a single In adatom at a B step (with a triangular microfacet) of Pd(111) by PBEsol (remark: the same calculation in r2SCAN+rVV10 missed its lab check on metal adatoms; the program warned about an electronic state) => E_ad at the lower side of the step edge (isolated-atom reference, negative = stable) -4.728 eV
single tungsten adatom at an A-type step, with its square microfacet, on Hf(0001) by RPBE (remark: the same calculation in r2SCAN+rVV10 missed its lab check on metal adatoms; the adatom is metastable, as it's lower once it enters or rearranges the surface; the slab's magnetism may be an artefact) => E_ad at the lower side of the step edge (isolated-atom reference, negative = stable) -6.238 eV